Simulation summary

Formula & Space group & System & Theory & Remark & Result \\
\hline
K$_{5}$Te$_{3}$ & I4/m, tetragonal & hole transport & r2SCAN with spin–orbit coupling & The undoped crystal's own electrons and holes change the coefficient by 10 μV/K or more up to 10¹⁹ per cm³ at 300 K, up to 10²¹ at 600 K and up to 10²¹ at 900 K, and the second set's often at heavier doping and lower temperature too. Those values, of which some even have their sign reversed, hang on the gap, and on giving electrons and holes the same relaxation time. r2SCAN usually makes a gap too narrow. HSE06 gives these bands a gap of 0.75 eV; The holes are so heavy that they may hop rather than move in bands, which the calculation assumes & Seebeck coefficient S at T = 300 K and doping concentration 1e+18 cm⁻³ -467 μV/K; Seebeck coefficient S at T = 300 K and doping concentration 1e+19 cm⁻³ 401 μV/K; Seebeck coefficient S at T = 300 K and doping concentration 1e+20 cm⁻³ 304 μV/K; Seebeck coefficient S at T = 300 K and doping concentration 1e+21 cm⁻³ 106 μV/K \\
YSiF$_{7}$ & P2$_{1}$, monoclinic & hole transport & r2SCAN with spin–orbit coupling & The holes are so heavy that they may hop rather than move in bands, which the calculation assumes & Seebeck coefficient S at T = 300 K and doping concentration 1e+18 cm⁻³ 839 μV/K; Seebeck coefficient S at T = 300 K and doping concentration 1e+19 cm⁻³ 641 μV/K; Seebeck coefficient S at T = 300 K and doping concentration 1e+20 cm⁻³ 442 μV/K; Seebeck coefficient S at T = 300 K and doping concentration 1e+21 cm⁻³ 244 μV/K \\
Ga$_{2}$TeSe$_{2}$ & Cc, monoclinic & electrons as charge carriers & HSE06 with spin–orbit coupling & - & Seebeck coefficient S at T = 300 K and doping concentration 1e+18 cm⁻³ -347 μV/K; Seebeck coefficient S at T = 300 K and doping concentration 1e+19 cm⁻³ -192 μV/K; Seebeck coefficient S at T = 300 K and doping concentration 1e+20 cm⁻³ -77 μV/K; Seebeck coefficient S at T = 300 K and doping concentration 1e+21 cm⁻³ -59 μV/K \\
tetragonal BaC2 & I4/mmm & holes & r2SCAN with spin–orbit coupling & - & Seebeck coefficient S at T = 300 K and doping concentration 1e+18 cm⁻³ 826 μV/K; Seebeck coefficient S at T = 300 K and doping concentration 1e+19 cm⁻³ 628 μV/K; Seebeck coefficient S at T = 300 K and doping concentration 1e+20 cm⁻³ 429 μV/K; Seebeck coefficient S at T = 300 K and doping concentration 1e+21 cm⁻³ 227 μV/K \\
BaRu$_{2}$Ge$_{2}$ & Fddd, orthorhombic & hole transport & r2SCAN with spin–orbit coupling & The undoped crystal's own electrons and holes change the coefficient by 10 μV/K or more up to 10²¹ per cm³ at 300 K, up to 10²¹ at 600 K and up to 10²¹ at 900 K, and the second set's often at heavier doping and lower temperature too. Those values hang on the overlap, and on giving electrons and holes the same relaxation time. HSE06 gives these bands no gap & Seebeck coefficient S at T = 300 K and doping concentration 1e+18 cm⁻³ 36 μV/K; Seebeck coefficient S at T = 300 K and doping concentration 1e+19 cm⁻³ 36 μV/K; Seebeck coefficient S at T = 300 K and doping concentration 1e+20 cm⁻³ 37 μV/K; Seebeck coefficient S at T = 300 K and doping concentration 1e+21 cm⁻³ 28 μV/K \\
ordered In$_{0.5}$GaAl$_{0.5}$O$_{3}$ & C2/c, monoclinic & electrons as charge carriers & r2SCAN with spin–orbit coupling & - & Seebeck coefficient S at T = 300 K and doping concentration 1e+18 cm⁻³ -334 μV/K; Seebeck coefficient S at T = 300 K and doping concentration 1e+19 cm⁻³ -152 μV/K; Seebeck coefficient S at T = 300 K and doping concentration 1e+20 cm⁻³ -42 μV/K \\
La$_{2}$ZnPdO$_{6}$ & P2$_{1}$/c, monoclinic & hole transport & r2SCAN with spin–orbit coupling & - & Seebeck coefficient S at T = 300 K and doping concentration 1e+18 cm⁻³ 649 μV/K; Seebeck coefficient S at T = 300 K and doping concentration 1e+19 cm⁻³ 452 μV/K; Seebeck coefficient S at T = 300 K and doping concentration 1e+20 cm⁻³ 264 μV/K; Seebeck coefficient S at T = 300 K and doping concentration 1e+21 cm⁻³ 125 μV/K \\
SmCuSn & P63mc & holes & HSE06 hybrid DFT & - & Seebeck coefficient S at T = 300 K and doping concentration 1e+18 cm⁻³ -13 μV/K; Seebeck coefficient S at T = 300 K and doping concentration 1e+19 cm⁻³ -13 μV/K; Seebeck coefficient S at T = 300 K and doping concentration 1e+20 cm⁻³ -12 μV/K; Seebeck coefficient S at T = 300 K and doping concentration 1e+21 cm⁻³ 0 μV/K \\
SrZn(SeO$_{4}$)$_{2}$ & R$\bar{3}$, rhombohedral & electrons as charge carriers & HSE06 with spin–orbit coupling & - & Seebeck coefficient S at T = 300 K and doping concentration 1e+18 cm⁻³ -392 μV/K; Seebeck coefficient S at T = 300 K and doping concentration 1e+19 cm⁻³ -202 μV/K; Seebeck coefficient S at T = 300 K and doping concentration 1e+20 cm⁻³ -63 μV/K \\
CaZn$_{2}$F$_{6}$ & P$\bar{3}$1m, trigonal & electrons as charge carriers & HSE06 with spin–orbit coupling & - & Seebeck coefficient S at T = 300 K and doping concentration 1e+18 cm⁻³ -414 μV/K; Seebeck coefficient S at T = 300 K and doping concentration 1e+19 cm⁻³ -222 μV/K; Seebeck coefficient S at T = 300 K and doping concentration 1e+20 cm⁻³ -73 μV/K \\
galena (PbS) & - & electrons as charge carriers & r2SCAN with spin–orbit coupling & The undoped crystal's own electrons and holes change the coefficient by 10 μV/K or more up to 10¹⁸ per cm³ at 300 K, up to 10¹⁹ at 600 K and up to 10¹⁹ at 900 K, and the second set's often at heavier doping and lower temperature too. Those values hang on the gap, and on giving electrons and holes the same relaxation time. r2SCAN usually makes a gap too narrow. HSE06 gives these bands a gap of 0.29 eV & Seebeck coefficient S at T = 300 K and doping concentration 1e+18 cm⁻³ -267 μV/K; Seebeck coefficient S at T = 300 K and doping concentration 1e+19 cm⁻³ -132 μV/K; Seebeck coefficient S at T = 300 K and doping concentration 1e+20 cm⁻³ -55 μV/K \\
Ag$_{2}$CdI$_{4}$ & I$\bar{4}$2m, tetragonal & electrons as charge carriers & HSE06 with spin–orbit coupling & - & Seebeck coefficient S at T = 300 K and doping concentration 1e+18 cm⁻³ -324 μV/K; Seebeck coefficient S at T = 300 K and doping concentration 1e+19 cm⁻³ -145 μV/K; Seebeck coefficient S at T = 300 K and doping concentration 1e+20 cm⁻³ -40 μV/K \\
AgMg$_{2}$AlTe$_{4}$ & I$\bar{4}$2m, tetragonal & hole transport & r2SCAN with spin–orbit coupling & - & Seebeck coefficient S at T = 300 K and doping concentration 1e+18 cm⁻³ 491 μV/K; Seebeck coefficient S at T = 300 K and doping concentration 1e+19 cm⁻³ 302 μV/K; Seebeck coefficient S at T = 300 K and doping concentration 1e+20 cm⁻³ 152 μV/K; Seebeck coefficient S at T = 300 K and doping concentration 1e+21 cm⁻³ 54 μV/K \\
MgZnO2 & Pmc21 & electrons & r2SCAN with spin–orbit coupling & - & Seebeck coefficient S at T = 300 K and doping concentration 1e+18 cm⁻³ -341 μV/K; Seebeck coefficient S at T = 300 K and doping concentration 1e+19 cm⁻³ -158 μV/K; Seebeck coefficient S at T = 300 K and doping concentration 1e+20 cm⁻³ -44 μV/K \\
Bi$_{2}$Si$_{3}$O$_{9}$ & P6$_{3}$/m, hexagonal & hole transport & r2SCAN with spin–orbit coupling & - & Seebeck coefficient S at T = 300 K and doping concentration 1e+18 cm⁻³ 586 μV/K; Seebeck coefficient S at T = 300 K and doping concentration 1e+19 cm⁻³ 388 μV/K; Seebeck coefficient S at T = 300 K and doping concentration 1e+20 cm⁻³ 200 μV/K; Seebeck coefficient S at T = 300 K and doping concentration 1e+21 cm⁻³ 69 μV/K \\
Ag2MgSnTe4 & I-42m & holes & HSE06 with spin–orbit coupling & - & Seebeck coefficient S at T = 300 K and doping concentration 1e+18 cm⁻³ 410 μV/K; Seebeck coefficient S at T = 300 K and doping concentration 1e+19 cm⁻³ 236 μV/K; Seebeck coefficient S at T = 300 K and doping concentration 1e+20 cm⁻³ 106 μV/K; Seebeck coefficient S at T = 300 K and doping concentration 1e+21 cm⁻³ 34 μV/K \\
half-Heusler HfRhBi & - & electrons as charge carriers & r2SCAN with spin–orbit coupling & The undoped crystal's own electrons and holes change the coefficient by 10 μV/K or more up to 10¹⁸ per cm³ at 600 K and up to 10¹⁹ at 900 K, and the second set's often at heavier doping and lower temperature too. Those values hang on the gap, and on giving electrons and holes the same relaxation time. HSE06 gives these bands a gap of 0.76 eV & Seebeck coefficient S at T = 300 K and doping concentration 1e+18 cm⁻³ -297 μV/K; Seebeck coefficient S at T = 300 K and doping concentration 1e+19 cm⁻³ -131 μV/K; Seebeck coefficient S at T = 300 K and doping concentration 1e+20 cm⁻³ -50 μV/K \\
Cs$_{2}$MgFe(CN)$_{6}$ & Fm$\bar{3}$m, cubic & electrons as charge carriers & r2SCAN with spin–orbit coupling & - & Seebeck coefficient S at T = 300 K and doping concentration 1e+18 cm⁻³ -717 μV/K; Seebeck coefficient S at T = 300 K and doping concentration 1e+19 cm⁻³ -520 μV/K; Seebeck coefficient S at T = 300 K and doping concentration 1e+20 cm⁻³ -328 μV/K; Seebeck coefficient S at T = 300 K and doping concentration 1e+21 cm⁻³ -164 μV/K \\
double perovskite Ba$_{2}$DyNbO$_{6}$ & - & hole transport & r2SCAN with spin–orbit coupling & - & Seebeck coefficient S at T = 300 K and doping concentration 1e+18 cm⁻³ 751 μV/K; Seebeck coefficient S at T = 300 K and doping concentration 1e+19 cm⁻³ 553 μV/K; Seebeck coefficient S at T = 300 K and doping concentration 1e+20 cm⁻³ 356 μV/K; Seebeck coefficient S at T = 300 K and doping concentration 1e+21 cm⁻³ 168 μV/K \\
LiGaO2 & Pna21 & holes & r2SCAN with spin–orbit coupling & - & Seebeck coefficient S at T = 300 K and doping concentration 1e+18 cm⁻³ 607 μV/K; Seebeck coefficient S at T = 300 K and doping concentration 1e+19 cm⁻³ 410 μV/K; Seebeck coefficient S at T = 300 K and doping concentration 1e+20 cm⁻³ 226 μV/K; Seebeck coefficient S at T = 300 K and doping concentration 1e+21 cm⁻³ 112 μV/K \\
SrYAgS3 & C2/m & electrons & r2SCAN with spin–orbit coupling & - & Seebeck coefficient S at T = 300 K and doping concentration 1e+18 cm⁻³ -406 μV/K; Seebeck coefficient S at T = 300 K and doping concentration 1e+19 cm⁻³ -216 μV/K; Seebeck coefficient S at T = 300 K and doping concentration 1e+20 cm⁻³ -71 μV/K \\
As2S5 & Fdd2 & holes & r2SCAN with spin–orbit coupling & - & Seebeck coefficient S at T = 300 K and doping concentration 1e+18 cm⁻³ 623 μV/K; Seebeck coefficient S at T = 300 K and doping concentration 1e+19 cm⁻³ 425 μV/K; Seebeck coefficient S at T = 300 K and doping concentration 1e+20 cm⁻³ 232 μV/K; Seebeck coefficient S at T = 300 K and doping concentration 1e+21 cm⁻³ 83 μV/K \\
Tl$_{2}$AlF$_{5}$ & Cmcm, orthorhombic & hole transport & HSE06 with spin–orbit coupling & - & Seebeck coefficient S at T = 300 K and doping concentration 1e+18 cm⁻³ 530 μV/K; Seebeck coefficient S at T = 300 K and doping concentration 1e+19 cm⁻³ 333 μV/K; Seebeck coefficient S at T = 300 K and doping concentration 1e+20 cm⁻³ 153 μV/K; Seebeck coefficient S at T = 300 K and doping concentration 1e+21 cm⁻³ 45 μV/K \\
SrAgScSe3 & P21/m & holes & HSE06 with spin–orbit coupling & - & Seebeck coefficient S at T = 300 K and doping concentration 1e+18 cm⁻³ 458 μV/K; Seebeck coefficient S at T = 300 K and doping concentration 1e+19 cm⁻³ 265 μV/K; Seebeck coefficient S at T = 300 K and doping concentration 1e+20 cm⁻³ 108 μV/K; Seebeck coefficient S at T = 300 K and doping concentration 1e+21 cm⁻³ 19 μV/K \\